Computed values

gas-phase reaction MoO2Cl → MoO2 + Cl by rev-vdW-DF2//PBE0-D3(BJ) → 298 K enthalpy of reaction 453.0 kJ/mol
amorphous SiO2 with 4.1 OH/nm², MoCl5 adsorbed on a full inhibitor layer of dichlorodimethylsilane (bound by SiMe2Cl2 + H* → SiC2H6Cl* + HCl; 2.8 per nm²), less one molecule per cell,, 1.45 nm² cell by r2SCAN+rVV10 (remark: one patch of a glass that a learned potential made; the slab has a lower form) → shortest adsorbate–surface Cl–Si distance (Cl of the adsorbate, Si of the surface) 3.50 Å, precursor Mo height relative to the top of the undisturbed layer (highest heavy atom) 0.2 Å, Bader charge of the adsorbate 0.00 e